According to DFT-r2SCAN, La2ScPd3Ge4 in P-4m2 has a plasma frequency ωp of 3.42 eV, an RMS Fermi velocity of 4.83 ×10⁵ m/s, a bulk resistivity × electron mean free path of 21.6 ×10⁻¹⁶ Ω m², a minimum plasma frequency of 1.63 eV, a plasma frequency along the direction where it is highest of 4.02 eV and an electrical resistivity times electron mean free path (ρ·λ) for transport along the best axis of 15.9 ×10⁻¹⁶ Ω m².
At the r2SCAN+U level, NaCrGe2O6 in C2/c shows an average Bader volume of Na of 8.0 Å³, an average Bader volume of Cr of 7.9 Å³, an average Bader volume of Ge of 7.5 Å³ and an average Bader volume of O of 13.9 Å³.
According to DFT-r2SCAN, Y6Ni2Pt in Immm has an Y 4d partial density of states at the Fermi level per eV per Y atom of 0.78, a Ni 3d partial density of states at the Fermi level per eV per Ni atom of 0.26 and a Pt 5d partial density of states at the Fermi level per eV per Pt atom of 0.13.
According to r2SCAN+rVV10, CaZrSb in I4/mmm has an interband ε2 at 0.5 eV of 26, an interband ε2 at 0.75 eV of 18, an interband ε2 at 1 eV of 12, an interband ε2 at 1.25 eV of 7.6, an interband ε2 at 1.5 eV of 11 and an interband ε2 at 2 eV of 7.1.
At the DFT-r2SCAN level, Y2RhSi3 in P6/mmm shows an Y 4d partial density of states at the Fermi level per eV per Y atom of 0.57, a Rh 4d partial density of states at the Fermi level per eV per Rh atom of 0.36 and a Si 3p partial density of states at the Fermi level per eV per Si atom of 0.25.
According to r2SCAN + spin-orbit coupling, Rb2ZnGeS4 in Fddd has a spin splitting of the valence band of 0.00 meV, a spin-splitting coefficient αVB of 0.00 eV Å, a SOC-induced conduction-band spin splitting of 0.00 meV and a spin-splitting coefficient αCB of 0.00 eV Å.
According to DFT-r2SCAN, TbNiAl2 in Cmcm has a lightness (L*) of 78, a CIE a* of -2, a CIELAB b* (+ yellow, − blue) of 3 and a C* (CIELAB color) of 4.
According to DFT-r2SCAN, BiGaAl2O6 in C2/c has a magnitude of the Ga quadrupole coupling constant of 45.2 MHz, a position of the highest-frequency peak in the gallium NQR spectrum of 24.1 MHz, a principal EFG component Vzz at the Al site of -0.66 ×10²¹ V/m², an Al quadrupolar asymmetry parameter ηQ of 0.42, a magnitude of the Al quadrupole coupling constant of 2.33 MHz and a position of the highest-frequency peak in the aluminum NQR spectrum of 0.676 MHz.